r2SCAN+rVV10 run on ThLi2KP2 (P-3m1) finished: density = 3.57 g/cm^3, energy above the convex hull of competing phases = 72 meV/atom, cohesive energy per atom = 3.88 eV per atom, total density of states (TDOS) at EF = 0.31 per eV per atom
r2SCAN+rVV10 run on TlI5 (P-1) finished: lowest optical phonon frequency at Γ = -34 cm-1, wavenumber of the highest vibrational mode at the Brillouin zone center with TO–LO splitting = 171 cm-1
r²SCAN run on TlKC4 (P-3m1) finished: color coordinate difference a* − b* = -15
r2SCAN, from the optical spectrum run on AuZr2H2 (I4/mmm) finished: plasma frequency of the conduction electrons = 4.45 eV
r2SCAN+rVV10 run on KGa2I3Br4 (P-1) finished: total magnetic moment per atom = 0.00 μB per atom
r²SCAN run on BaPd3In2 (P6mm) finished: density = 8.62 g/cm^3, energy above the convex hull of competing phases = -43 meV/atom, cohesive energy per atom = 3.90 eV per atom, total density of states (TDOS) at EF = 0.28 per eV per atom
r²SCAN run on PbTeO3 (P21/c) finished: density = 6.94 g/cm^3, energy above the convex hull of competing phases = 35 meV/atom, cohesive energy per atom = 3.90 eV per atom [observed: PbTeO3 (tetragonal): density 7.531 g/cm³ (calculated from X-ray cell)]
r2SCAN, for the best-conducting or the mean polarisation run on YCaSe2 (R-3m) finished: photon energy at which the imaginary part of the interband dielectric function reaches 1 (highest-conductivity polarization or polarization average) = 0.97 eV, lowest plasmon excitation energy (polarization-averaged or polarized along the best-conducting direction) = 1.99 eV
r²SCAN run on ReO2 (P42/mnm) finished: E_f = -1.50 eV per atom [observed: ReO2 (phase not stated): formation enthalpy -423 kJ/mol (298 K)]
r²SCAN run on Al8C3N4 (R-3m) finished: B0 = 184 GPa
r2SCAN+rVV10 run on BaSi3 (P21/m) finished: total magnetic moment per atom = 0.00 μB per atom
r2SCAN+rVV10 run on OsSrPH (P4/nmm) finished: total magnetic moment per atom = 0.00 μB per atom
r2SCAN+rVV10 run on LiF (P42/mnm) finished: total magnetic moment per atom = 0.00 μB per atom
r²SCAN run on PbYBiSe4 (P2/m) finished: volume = 30.6 Å³/atom
r²SCAN run on Ta3CAs (Cmcm) finished: B0 = 226 GPa
r²SCAN run on rhombohedral NaAsF6 (R-3) finished: electronic dielectric constant = 1.84, lowest optical phonon frequency at Γ = 90 cm-1, wavenumber of the highest vibrational mode at the Brillouin zone center with TO–LO splitting = 732 cm-1